DFT results

DFT-r2SCAN gives HfNb3O8 (Cm) (remark: doubtful) a density of electronic states g(E) within roughly 0.4 eV on either side of the Fermi level of 0.371 states/eV per atom.

rev-vdW-DF2 predicts that NbTa₂C₃ (P-3m1) has a density of electronic states g(E) within roughly 0.4 eV on either side of the Fermi level of 0.328 states/eV per atom.

DFT-PBE gives MoGe₂ (Pnma) (under uniaxial strain of +2.4% in the [100] direction) a density of electronic states g(E) within roughly 0.4 eV on either side of the Fermi level of 0.161 states/eV per atom.

r2SCAN+rVV10 gives Ir₃CuAl₁₂ (Pmm2) (at a pressure of 5 GPa) a density of electronic states g(E) within roughly 0.4 eV on either side of the Fermi level of 0.218 states/eV per atom.

WC gives Pt₇Si₄ (P-6m2) a density of electronic states g(E) within roughly 0.4 eV on either side of the Fermi level of 0.397 states/eV per atom.

DFT (LDA) gives ordered Ni₂Si₀.₂₅Ge₀.₇₅ (P-6m2) a density of electronic states g(E) within roughly 0.4 eV on either side of the Fermi level of 0.563 states/eV per atom.

DFT-PBE predicts that YFe₂ (P6₃/mmc) ((0001) plane strained biaxially by +0.75%) has a density of electronic states g(E) within roughly 0.4 eV on either side of the Fermi level of 1.037 states/eV per atom, a spin polarization ratio near the Fermi energy of -17.57 % and a largest on-site spin moment of 1.826 μB. When unstrained YFe2 (MgCu2 type, Fd-3m) is measured, the ordered moment is 1.77 μB (for Fe).

GFN1-xTB (tight binding) predicts that GeSi₆C₇ (R3m) (at a pressure of 6 GPa) has a density of electronic states g(E) within roughly 0.4 eV on either side of the Fermi level of 0.235 states/eV per atom.

DFT-PBEsol predicts that KTe₂O₆ (Fd-3m) has a density of electronic states g(E) within roughly 0.4 eV on either side of the Fermi level of 0.071 states/eV per atom.

DFT (LDA) predicts that TiMoTe₄ (C2/m) (under uniaxial strain of -2% in the [010] direction) has a density of electronic states g(E) within roughly 0.4 eV on either side of the Fermi level of 0.738 states/eV per atom.

PBE+D3(BJ) gives WMo₂ReSe₈ (Pmm2) ((010) plane strained biaxially by +2%) a density of electronic states g(E) within roughly 0.4 eV on either side of the Fermi level of 0.246 states/eV per atom, an E_strain of 8.683 meV atom⁻¹ and a mean biaxial stress (tension positive) of 3.450 GPa.

PBE+D3(BJ) predicts that Cu₂SbBr (P3m1) has a density of electronic states g(E) within roughly 0.4 eV on either side of the Fermi level of 0.420 states/eV per atom.

DFT-PBE predicts that La5In3 (P63/mcm) (remark: doubtful: it relaxed to a cell whose proportions differ from the given one's by over 8%) has a density of electronic states g(E) within roughly 0.4 eV on either side of the Fermi level of 1.532 states/eV per atom.

DFT (LDA) gives Zr₂TiN₃ (P2₁/m) a density of electronic states g(E) within roughly 0.4 eV on either side of the Fermi level of 0.362 states/eV per atom.

DFT-r2SCAN gives ZnAl₂P₂I₂ (R3m) a density of electronic states g(E) within roughly 0.4 eV on either side of the Fermi level of 0.324 states/eV per atom.

PBE+D2 gives NbMo₃S₈ (P-6m2) a density of electronic states g(E) within roughly 0.4 eV on either side of the Fermi level of 0.189 states/eV per atom.

DFT-PBEsol predicts that Hf2Ta3WC6 (Cm) (+2% biaxial strain in the (001) plane, other dimensions held) has a density of electronic states g(E) within roughly 0.4 eV on either side of the Fermi level of 0.320 states/eV per atom.

DFT-PBEsol predicts that In2Al4PAs5 (P3m1) (+3.6% shear strain between [1-100] and [11-20]) has a density of electronic states g(E) within roughly 0.4 eV on either side of the Fermi level of 0.305 states/eV per atom, an E_strain of 1.915 meV atom⁻¹ and a tangential stress of 0.961 GPa.

RPBE gives TiTaWCo9 (P4mm) a density of electronic states g(E) within roughly 0.4 eV on either side of the Fermi level of 0.994 states/eV per atom.

DFT-PBEsol gives CuNiSe₂ (P3m1) (+2% biaxial strain parallel to (0001), zero out-of-plane strain) a density of electronic states g(E) within roughly 0.4 eV on either side of the Fermi level of 0.578 states/eV per atom, an E_strain of 8.896 meV atom⁻¹ and a mean biaxial stress (tension positive) of 3.925 GPa.

DFT (LDA) predicts that Ge₂BiGaTe₅ (P3m1) (ordered P3m1 structure with 10% unlike-atom pairs) has a density of electronic states g(E) within roughly 0.4 eV on either side of the Fermi level of 0.350 states/eV per atom.

DFT-r2SCAN gives ordered Ta₅Ge₁.₅Si₁.₅ (Fmm2) a density of electronic states g(E) within roughly 0.4 eV on either side of the Fermi level of 0.349 states/eV per atom.

DFT-PBEsol gives TaNb₂V₃N₆ (Pm) (under uniaxial strain of -1% in the [010] direction) a density of electronic states g(E) within roughly 0.4 eV on either side of the Fermi level of 0.175 states/eV per atom, an E_strain of 1.636 meV atom⁻¹ and a uniaxial stress (+ tensile, − compressive) of -5.360 GPa.

DFT-PBE predicts that Fe₅B₂Si (I4/mcm) ((001) plane strained biaxially by -0.8%) has a density of electronic states g(E) within roughly 0.4 eV on either side of the Fermi level of 0.845 states/eV per atom, a spin polarization ratio near the Fermi energy of -40.23 %, a largest on-site spin moment of 2.044 μB, an E_strain of 1.303 meV atom⁻¹ and a mean biaxial stress (tension positive) of -2.722 GPa.

rSCAN predicts that Ta₅NbN₆ (P-62m) has a density of electronic states g(E) within roughly 0.4 eV on either side of the Fermi level of 0.098 states/eV per atom.

DFT (LDA) gives In₆P₂As₃Sb (P3m1) a density of electronic states g(E) within roughly 0.4 eV on either side of the Fermi level of 0.447 states/eV per atom.

DFT-PBEsol predicts that CoPtNi6Si8 (Pm) (at 5 GPa) has a density of electronic states g(E) within roughly 0.4 eV on either side of the Fermi level of 0.269 states/eV per atom.

DFT-PBE gives MoReS₄ (Pmma) a density of electronic states g(E) within roughly 0.4 eV on either side of the Fermi level of 0.413 states/eV per atom.

DFT-PBE predicts that Re₃MoO₁₂ (Im-3m) (remark: doubtful) has a density of electronic states g(E) within roughly 0.4 eV on either side of the Fermi level of 0.200 states/eV per atom.

PBE+SOC gives Pd₃As (I-4) ((001) plane strained biaxially by +2%) a density of electronic states g(E) within roughly 0.4 eV on either side of the Fermi level of 0.448 states/eV per atom.

DFT-PBEsol predicts that TaNb₅As₃P₃ (Cm) has a density of electronic states g(E) within roughly 0.4 eV on either side of the Fermi level of 0.265 states/eV per atom.

DFT (LDA) gives Zn₃Ru₂ (P4₁32) a density of electronic states g(E) within roughly 0.4 eV on either side of the Fermi level of 0.481 states/eV per atom.